When a surface O atom (bonded to H and Si, and to Hf of the adsorbate; level with the adsorbate-free surface's top heavy atom) beside the adsorbed product of the step O-HfCl3* + iPrOH → O-HfCl2(OiPr)* + HCl (earlier: HfCl4 binds at O-H and loses Cl as HCl) on (101) face of alpha-cristobalite SiO2 carrying 4.9 hydroxyls per square nanometre as single silanols (areal coverage of 0.61 per square nanometer) is calculated with r2SCAN ΔSCF on r2SCAN+rVV10 geometries (remark: its lab check passed, but had no case like this; the product may have lower forms), the O 1s core ionization energy (relative to the vacuum level of the surface with no adsorbate, calibrated using one experimental peak) is 539.24 eV, the XPS chemical shift of O 1s from the substrate component is 1.27 eV, the initial-state contribution to the O 1s core-level shift relative to the substrate peak is 1.09 eV and the final-state component of the O 1s CLS (referenced to the substrate line) is 0.18 eV.
When a surface O atom (bonded to 2 Hf, and to Zr of the adsorbate; accepting an H bond from O; 0.7 Å below the adsorbate-free surface's top heavy atom) beside reacted ZrCl4 (split into Cl3Zr (on Hf and O) and Cl (on Hf)) on surface-hydroxylated m-HfO2(-111) (2.3 OH_t and 2.3 OH_br per nm²) (areal coverage of 0.76 per square nanometer) is calculated with PBEsol ΔSCF on r2SCAN+rVV10 geometries (remark: its lab check passed, but had no case like this; other products may be lower), the O 1s core ionization energy (relative to the vacuum level of the surface with no adsorbate, calibrated using one experimental peak) is 535.65 eV and the XPS chemical shift of O 1s from the substrate component is 0.30 eV.